Q: What does strained cells' stresses (r2SCAN) give for Ag<sub>2</sub>HgGeSe<sub>2</sub>S<sub>2</sub> (C2)?
A: The longitudinal modulus used as AMSET input is 67 GPa.

Q: What does strained cells' stresses (r2SCAN) give for KAs (P2<sub>1</sub>2<sub>1</sub>2<sub>1</sub>)?
A: The longitudinal modulus used as AMSET input is 30 GPa.

Q: What does strained cells' stresses (r2SCAN+rVV10) give for Pb2Bi2O2S3 (C2/m) (temperature: 900, bands: hse06, carriers: electrons, doping: 19)?
A: The longitudinal modulus used as AMSET input is 81 GPa.

Task: estimate the strained cells' stresses (r2SCAN) result for Zn5TeSe4 (I-4m2).
Answer: longitudinal modulus used as AMSET input 100 GPa

Task: estimate the strained cells' stresses (r2SCAN) result for Ag<sub>2</sub>ZnSiTe<sub>3</sub>S (Cm).
Answer: longitudinal modulus used as AMSET input 72 GPa

Task: estimate the strained cells' stresses (r2SCAN) result for KCuZrS3 (Cmcm).
Answer: longitudinal modulus used as AMSET input 80 GPa

Q: What does strained cells' stresses (r2SCAN+rVV10) give for germanium disulphide (GeS<sub>2</sub>) (P4<sub>2</sub>/nmc) (temperature: 300, carriers: holes, doping: 19)?
A: The longitudinal modulus used as AMSET input is 60 GPa.

Q: What does strained cells' stresses (r2SCAN) give for kesterite-type CZGeS?
A: The longitudinal modulus used as AMSET input is 133 GPa.

Q: What does strained cells' stresses (r2SCAN+rVV10) give for SrTe<sub>2</sub> (I4/mcm)?
A: The longitudinal modulus used as AMSET input is 66 GPa.

Q: What does strained cells' stresses (r2SCAN+rVV10) give for wurtzite LaN (P63mc)?
A: The longitudinal modulus used as AMSET input is 119 GPa.

Task: estimate the strained cells' stresses (r2SCAN+rVV10) result for YCuTe2 (P2/m).
Answer: longitudinal modulus used as AMSET input 81 GPa

Q: What does strained cells' stresses (r2SCAN+rVV10) give for bismuth orthotantalate (BiTaO<sub>4</sub>) (Pnna) (temperature: 600, bands: hse06, carriers: electrons, doping: 19)?
A: The longitudinal modulus used as AMSET input is 174 GPa.